Computed values

FeSi [P2₁/c, #14], [100] axis strained uniaxially by -0.8% / r2SCAN / a-axis lattice constant 4.297 Å / length of lattice vector b 4.409 Å / c-axis length 5.151 Å / theoretical density 6.465 g/cc / mean nearest-neighbor separation 2.295 Å / minimum distance from Si to its nearest neighbors 2.295 Å; vs experimental value: unstrained FeSi (P213): density 6.162 g/cm³ (X-ray)
SnBa₄H₁₀ [I4/m, #87] / M06-SX / theoretical Eg 1.83 eV
Ti2Pd3 [Cmcm] / PBEsol / theoretical Eg 0.00 eV
LaF₃ [P6₃/mmc, #194] / HSE06 / theoretical min. direct gap 9.579 eV; vs experimental value: LaF3 (P-3c1): band gap 10.0 eV (approximate value)